Calculated properties

According to ωB97M-V//ωB97X-D3(BJ), dissociative electron attachment to gas-phase SnF$_{2}$(OH)$_{2}$ yielding F⁻ and SnF(OH)$_{2}$ (remark: not checked against measurements) has a reaction threshold energy from thermochemistry at 0 K of 1.36 eV.

According to r2SCAN+rVV10, P21/c Hf$_{0.5}$Zr$_{0.5}$O$_{2}$ with 18.8% of the cations replaced by Gd, charge-balanced by O vacancies at 4.69% site concentration (fully relaxed Hf$_{13}$Zr$_{13}$Gd$_{6}$O$_{61}$ supercell, one special quasi-random structure) has an average effective coordination number of O of 3.3 and an average bond length l$_{av}$ of O of 2.148 Å.

At the r2SCAN+rVV10 level, zinc blende Al0.75Sc0.25N with Gd on 8.33% of the cation sites (stress-free, one quasi-random Al32Sc12Gd4N48 cell) shows an average effective coordination number of Al of 4.0, an average bond length l$_{av}$ of Al of 1.916 Å, an average effective coordination number of Sc of 4.0, an average bond length l$_{av}$ of Sc of 2.074 Å, an average effective coordination number of Gd of 4.0 and an average bond length l$_{av}$ of Gd of 2.232 Å.

According to DD-r2SCAN, a pair made of an O monovacancy and C substituting for O in ferroelectric orthorhombic HfO$_{2}$ (most favourable atomic arrangement for each defect charge) (remark: not checked against measurements) has a lowest principal value of the force dipole tensor at defect charge q = -2, Fermi level at the top of the valence band (positive when it dilates the crystal) of 5.3 eV, an elastic dipole P$_{mid}$ (intermediate eigenvalue, positive for outward expansion of the crystal), charge -2, E$_{F}$ = VBM of 8.0 eV and a maximum eigenvalue of the elastic dipole tensor P$_{ij}$ for q = -2 and E$_{F}$ = E$_{VBM}$ (positive = expansive) of 14.6 eV.

According to hybrid DFT (HSE06), Te on C's site in 3C-SiC (F-43m) (with the pure elements as reservoirs) (remark: not checked against measurements) has an E$_{form}$ (E$_{F}$ at midgap) of 5.70 eV, a lowest-formation-energy charge state at midgap of 2 e, a formation energy (charge +2, Fermi level at VBM) of 3.47 eV, a formation energy (charge +1, Fermi level at VBM) of 5.34 eV and a formation energy (charge 0, Fermi level at VBM) of 7.51 eV.

At the r2SCAN on r2SCAN+rVV10 geometries level, the reaction Al-N + H2O → Al-OH + H-N of one molecule with one Al-N bond in amorphous AlN (at one 1.87 Å bond picked as typical, with the attacked Al bonded to 4 N, and the leaving N to 3 Al at angles of 110° and 114° to the bond) (remark: the same calculation in r2SCAN+rVV10 missed its lab check on reaction energies; a learned potential made the glass; other bonds change too; the search is unsure in glasses with a metal; the molecule falls apart with no barrier; the attacked bond doesn't fully break) shows an energy of the product minus that of the free molecule plus the empty glass of 0.14 eV.

According to DFT (PBEsol), LiPtIn2 (Fm-3m) has a lattice parameter a of 6.512 Å.

At the DFT (r2SCAN) level, Ni at the Σ5 (310)[001] symmetric tilt grain boundary in bcc Mo (1.27 solute atoms per nm²) (remark: this method missed its lab check) shows a segregation energy at the most stable site, relative to the most stable site in bulk Mo (negative = bound) of -0.75 eV.

At the r2SCAN+rVV10//rev-vdW-DF2 level, the reaction CHNC* → CH* + CN* on Ni-terminated δ-Ni2Si(100) (axes b < a < c) (remark: the same calculation in rev-vdW-DF2 missed its lab check) shows an E$_{TS}$ − E$_{IS}$, with the adsorbed reactant as initial state of 0.50 eV.

According to HSE06 on r2SCAN geometries, the nearest metal to an H on metal at an O vacancy holding one H (charge -1; with two electrons trapped on metals) in amorphous In-Ga-Zn-O (In:Ga:Zn = 1:3:2) (remark: such values missed their lab check; a learned potential made the glass; some sites may ionize in a larger cell; some sites aren't minima in HSE06; some sites include a lasting rearrangement of the glass; most sites are probably less stable than at charge +1) has an absolute ⁶⁷Zn C_Q (mean of 6 sites where that metal is Zn) of 26.6 MHz, a min abs(C_Q) of ⁶⁷Zn over 6 sites where the atom is Zn of 11.5 MHz, a ⁶⁷Zn C_Q magnitude (max of 6 Zn sites) of 40.5 MHz and a 1σ dispersion in the magnitude of C_Q (e²qQ/h) for ⁶⁷Zn over 6 zinc sites of 10.0 MHz.

At the PBE0-D3(BJ) level, the gas-phase reaction Sn(OiPr)4 → Sn(OH)(OiPr)3 + propene shows a magnitude of the imaginary vibrational frequency at the first-order saddle point of 1700 cm^-1, an interatomic distance between carbon and hydrogen in the transition state, for the bond that breaks of 1.317 Å, an interatomic distance between oxygen and carbon in the transition state, for the bond that breaks of 2.019 Å and a TS O-H bond distance (bond being made) of 1.326 Å.

At the scalar-relativistic r2SCAN level, an isolated pair of neutral Na and Hg atoms (lowest electronic state found) shows an energy of the highest occupied orbital at an internuclear distance of 1.2 Å of -3.34 eV, an energy of the highest occupied orbital at an internuclear distance of 1.3 Å of -2.98 eV, an energy of the highest occupied orbital at an internuclear distance of 1.4 Å of -2.97 eV, an energy of the highest occupied orbital at an internuclear distance of 1.5 Å of -2.89 eV, an energy of the highest occupied orbital at an internuclear distance of 1.6 Å of -2.84 eV and an energy of the highest occupied orbital at an internuclear distance of 1.8 Å of -2.81 eV.

According to r2SCAN with HSE06 band edges, Mo on Ga's site in wurtzite GaN (P63mc) (remark: less sure for a partly filled d or f shell; the host's gap may be too narrow) has a (+2/+1) thermodynamic transition level above the valence band edge of 1.40 eV and a (+2/+1) thermodynamic transition level below the conduction band edge of 1.81 eV.

At the DD-PBE0 level, (O$_{2}$)_i in a-InGaO (In:Ga = 1:1) (E$_{F}$ = E$_{CBM}$, with respect to O$_{2}$(g)) (remark: a learned potential made the glass; not checked against measurements, and a related check on crystals missed; without dispersion) shows a std. dev. of E$_{form}$ over sites bordering voids at charge 0 of 0.42 eV, a std. dev. of E$_{form}$ over sites bordering voids at charge -1 of 0.26 eV and a std. dev. of E$_{form}$ over sites bordering voids at charge -2 of 0.55 eV.

At the ωB97M-V/C-PCM//B3LYP-D4 level, the aqueous cleavage of the Ge-F bond of Ge(OH)3-F by HCl (3 further explicit waters, etchant at 1 mol/L, its parts already together, associative path) (remark: this method missed its lab check; the change with temperature is unreliable) shows a log10 of the pseudo-first-order Eyring rate constant per bond in s⁻¹ at 80 °C and 1 mol/L preassociated etchant of 7.0.

At the B2GP-PLYP-D3(BJ)//ωB97X-D3(BJ) level, gaseous W(PF3)2⁻ (doublet, anion of: bis(trifluorophosphine)tungsten) shows an electronic spin-state splitting E$_{quartet}$ − E$_{doublet}$ of 0.34 eV.

At the HSE06 + Boltzmann transport with a constant mean free path level, TiCuSi (Pnma) (r2SCAN structure, axes b < a < c) (remark: not checked against measurements) shows an orbital contribution to the transverse MR ratio (3-axis avg., B·λ = 100 T·nm) of 1.6 %, an orbital contribution to the transverse MR ratio (3-axis avg., B·λ = 1000 T·nm) of 47 %, a longitudinal orbital magnetoresistance Δρ/ρ at Bℓ = 100 T nm, averaged over three axes of 1.1 % and a longitudinal orbital magnetoresistance Δρ/ρ at Bℓ = 1000 T nm, averaged over three axes of 29 %.

According to PBE0-D3(BJ)//ωB97X-D3(BJ), the reactant complex of the gas-phase ligand exchange Ru(C2H5)Cp(CO)2 + AlCl3 → RuCpCl(CO)2 + Al(C2H5)Cl2 (singlet state) (remark: not checked against measurements) has a relative enthalpy at 298 K (vs. separated reactants) of -63.1 kJ/mol.

At the r2SCAN+rVV10 level, P21/c HfO$_{2}$ with 6.25% of the cations replaced by Co, charge-balanced by O vacancies at 3.12% site concentration (fully relaxed Hf$_{30}$Co$_{2}$O$_{62}$ supercell, one special quasi-random structure) (remark: not checked against measurements) shows an orientationally averaged ε$_{∞}$ of 4.56.

According to r2SCAN + Landauer transport, the Σ31 (651)[-111] symmetric tilt grain boundary in CsCl-type NiAl (remark: this method missed its lab check on pure metals' clean boundaries; a lower structure may exist; may depend on the cell's size) has an area-specific resistance of 0.519 fΩ m², an average electron reflection coefficient of 35.0 % and a Landauer conductance per unit area of 0.6744 ×10¹⁵ S/m².

According to optB88-vdW//rev-vdW-DF2, the O-transfer step from adsorbed CCO to the Ru(10-15) surface, CCO* → C2* + O* (remark: not checked against measurements) has a ΔE$_{rxn}$ (species adsorbed separately) of -0.93 eV.

At the r2SCAN on r2SCAN+rVV10 geometries level, an O atom (bonded to O, and to Ti of the surface; accepting an H bond from O; one of 2 alike) of intact adsorbed O3 on O-terminated TiN(111) (1 ML of O on the sites of the next N layer, with H on one third of the O atoms) (adsorbed at an areal density of 1.08/nm²) (remark: an idealized termination; at best metastable, as a reacted form is lower; a bond of the surface opens) shows a Bader atomic charge q(O) in the electronic ground state of -0.51 e, a q$_{Bader}$(O) with the core hole (hole charge included) of -0.42 e and an extra electrons in the adsorbate's Bader volumes with the core hole relative to the ground state (overestimate of charge transfer) of 0.88.

At the ωB97M-V//ωB97X-D3(BJ) level, the gas-phase dissociation AlMeI2⁻ → AlMeI + I⁻ (remark: not checked against measurements) shows an energy change on dissociation at 0 K of 1.72 eV.

According to DFT (r2SCAN), the L12 Al3Sc(111) / 27.7 O atoms per nm² / L12 Al3Sc(111) junction (listed from the bottom up, close-packed rows parallel, the two leads aligned) (remark: an idealized interface; a lower structure may exist) has a shortest oxygen-aluminum distance of 1.86 Å and a shortest oxygen-scandium distance of 2.08 Å.

According to DFT (r2SCAN), the Σ5 (310)[001] symmetric tilt grain boundary in C11b WSi2 has a distance from the center of the largest interstitial hole to the nearest nucleus of 2.00 Å.

At the r2SCAN+rVV10 level, monoclinic (P21/c) HfO2 with N on 1.56% of the anion sites and F on 1.56% of the anion sites (unstrained Hf$_{32}$O$_{62}$NF supercell) shows a mean Bader net atomic charge on hafnium of 2.72 e, a mean Bader net atomic charge on oxygen of -1.36 e, a mean Bader net atomic charge on nitrogen of -1.74 e and a mean Bader net atomic charge on fluorine of -0.81 e.

At the HSE06 ΔSCF on r2SCAN+rVV10 geometries level, a surface O atom (bonded to H and 2 Zn; accepting an H bond from O; 0.1 Å above the adsorbate-free surface's top heavy atom) beside the adsorbed product of the step O-H* + Zr(NMe2)4 → O-Zr(NMe2)3* + HNMe2 on hydroxylated wurtzite ZnO(0001) (5.6 bridging OH/nm²) (adsorbed at an areal density of 0.92/nm²) (remark: its lab check passed, but had no case like this; the slab has an unscreened polarization field; the slab's own field lowers the top's lines by roughly 0.2 eV against the substrate's; the product may have lower forms) shows an O 1s binding energy (referenced to the vacuum level of the adsorbate-free surface, calibrated to one measured line) of 534.58 eV and an O 1s core-level shift with respect to the substrate line of 1.46 eV.

At the PBEsol + Landauer transport level, the asymmetric 50.1° grain boundary (2 -3 0)/(-2 8 -7) (Σ39) in CsCl-type RuAl (remark: the same calculation in r2SCAN missed its lab check on pure metals' clean boundaries) shows an area-specific resistance of 1.33 fΩ m², an electron reflection coefficient R (mean), (2 -3 0) side incidence of 64.3 %, an electron reflection coefficient R (mean), (-2 8 -7) side incidence of 64.6 % and a Landauer conductance per unit area of 0.4846 ×10¹⁵ S/m².

At the ωB97M-V without VV10//ωB97X-D3(BJ) level, gaseous MoFCl (name: chlorofluoromolybdenum) shows a dipole moment of 2.57 D.

According to DFT (PBEsol), L12 ZrIr3 (Pm-3m) (r2SCAN structure) has a ballistic conductance per unit area across the (001) plane of 0.958 ×10¹⁵ S/m², a ballistic conductance per unit area across the (110) plane of 0.931 ×10¹⁵ S/m² and a ballistic conductance per unit area across the (111) plane of 0.939 ×10¹⁵ S/m².

According to DFT-LDA, vacancy-compensated Ca-doped Pca2₁ Hf$_{0.5}$Zr$_{0.5}$O$_{2}$, Ca on 3.12% of cation sites and vacancies on 1.56% of O sites (Zr$_{16}$Hf$_{15}$CaO$_{63}$ SQS supercell, one configuration, matched to the polar phase's (111) plane at -3% biaxial strain, own lowest-energy orientation) (remark: not checked against measurements) has a pseudocubic short-axis length of 4.968 Å, an intermediate pseudo-cubic cell parameter of 4.987 Å and a maximum pseudocubic lattice parameter of 5.132 Å.

According to ωB97X-D3(BJ), the product-side complex on the gas-phase abstraction pathway from SiH$_{3}$N(CH$_{3}$)$_{2}$ + O to SiH$_{2}$N(CH$_{3}$)$_{2}$ + OH (in the S = 1 spin state) has an entropy relative to the separated reactants at 298 K and 1 bar of -105.1 J/(mol K), a Hirshfeld fragment charge (first reactant) of 0.21 e and a total spin population on the atoms of the first reactant of 1.03.